Simulation summary

β-Si3N4(0001) covered with NH2 (6.0 nm⁻²) and NH (6.0 nm⁻²), band of the symmetric N-H stretch of weakly hydrogen-bonded NH2 bonded to Si (5 modes per cell) at the reacting site before the step N-H* + Hf(NMe2)4 → N-Hf(NMe2)3* + HNMe2, cell covering 1.5 square nanometres / r²SCAN+rVV10 (remark: such values missed their lab check in r2SCAN+rVV10) / harmonic wavenumber (intensity-weighted mean): 3498 cm-1 / harmonic wavenumber with D in place of H: 2529 cm-1
clean 2×1-reconstructed Si(001) surface, band of the bend of SiH bonded to Ge and two Si (2 modes per cell) at the reacting site after the step Si2H6(g) → Si2H5* + H* (at the two atoms of one dimer (bare Si and bare Ge)), cell covering 2.4 square nanometres / rev-vdW-DF2 (remark: the product may have lower forms) / harmonic wavenumber (intensity-weighted mean): 591 cm-1
hydroxylated α-Al2O3(0001), with 15.3 bridging OH per nm², loss peak (mostly the O-H stretch of OH bonded to two Al) in the infrared difference spectrum (after less before, reacting groups only, field normal to the surface, 20 cm-1 line width) of the step O-H* + Hf(MeCp)2Me(OMe) → O-Hf(MeCp)2(OMe)* + CH4, 1.4 nm² cell / r²SCAN+rVV10 (remark: such values missed their lab check in r2SCAN+rVV10; the product may have lower forms) / harmonic wavenumber: 3865 cm-1
α-cristobalite SiO2(101) with 4.9 single silanols per nm², band of the Si-O stretch of O bonded to Hf and Si (mixed with the symmetric Hf-O stretch of O bonded to Hf and Si; the higher in wavenumber of 2 such; one mode per cell) at the reacting site after the step Hf-O-H* + SiCl4 → Hf-O-SiCl3* + HCl (earlier: HfCl4 binds at O-H and loses Cl as HCl, then H2O replaces the grafted group's Cl with OH, releasing HCl (three times)), 1.6 nm² cell / r²SCAN+rVV10 (remark: such values missed their lab check in r2SCAN+rVV10; the product may have lower forms) / harmonic wavenumber: 1071 cm-1 / harmonic wavenumber with D in place of H: 1066 cm-1
4H-carborundum, (O_i + N_i) complex, 4H polytype, charge +1, Cs symmetry, local vibrational mode: the 3rd highest of 5 found about its light atoms, shared by the defect's N and O / RPBE at r²SCAN's lattice / harmonic wavenumber: 1006 cm-1
gaseous GeCl3, name: trichlorogermyl radical / ωB97X-D3(BJ) / harmonic wavenumber (mode 1 of 6 in ascending order): 133 cm-1 / harmonic wavenumber (mode 2 of 6 in ascending order): 134 cm-1 / harmonic wavenumber (mode 3 of 6 in ascending order): 172 cm-1 / harmonic wavenumber (mode 4 of 6 in ascending order): 405 cm-1 / harmonic wavenumber (mode 5 of 6 in ascending order): 443 cm-1 / harmonic wavenumber (mode 6 of 6 in ascending order): 443 cm-1
gaseous WFCl, name: chlorofluorotungsten / ωB97X-D3(BJ) (remark: a ground state's spin is unsure) / harmonic wavenumber (mode 1 of 4 in ascending order): 40 cm-1 / harmonic wavenumber (mode 2 of 4 in ascending order): 46 cm-1 / harmonic wavenumber (mode 3 of 4 in ascending order): 433 cm-1 / harmonic wavenumber (mode 4 of 4 in ascending order): 705 cm-1
hexagonal lanthanum sesquioxide, Al_La, charge 0, C3 but nearly C3v symmetry, local vibrational mode: the 2nd highest of 3, mostly of atoms other than the defect's Al / DFT-r2SCAN (remark: its lab check passed, but had no case like this) / harmonic wavenumber: 661 cm-1 / harmonic wavenumber (¹⁸O in place of ¹⁶O at an O 1.81 Å from the defect's Al): 648 cm-1
OH/H-terminated Ge(100)-(2×1) (one of each per dimer, all OH on the same side of the dimer row), band of the antisymmetric Mo-O stretch of O bonded to Mo (mixed with the bend of OH bonded to Ge; one mode per cell) at the reacting site after the step O-H* + MoO2Cl2 → O-MoO2Cl* + HCl, cell covering 1.3 square nanometres / r²SCAN+rVV10 (remark: the product may have lower forms) / harmonic wavenumber: 955 cm-1 / harmonic wavenumber with D in place of H: 949 cm-1
gaseous ReO2Br, name: bromodioxorhenium / ωB97X-D3(BJ) / harmonic wavenumber (mode 1 of 6 in ascending order): 107 cm-1 / harmonic wavenumber (mode 2 of 6 in ascending order): 145 cm-1 / harmonic wavenumber (mode 3 of 6 in ascending order): 268 cm-1 / harmonic wavenumber (mode 4 of 6 in ascending order): 372 cm-1 / harmonic wavenumber (mode 5 of 6 in ascending order): 1042 cm-1 / harmonic wavenumber (mode 6 of 6 in ascending order): 1114 cm-1
monoclinic hafnium(IV) oxide, (N_i + Sn_Hf) complex, charge +2, C1 symmetry, local vibrational mode: the 2nd highest of 2, an asymmetric O-N-O stretch / HSE06 at r²SCAN's lattice (remark: its lab check passed, but had no case like this) / harmonic wavenumber: 1038 cm-1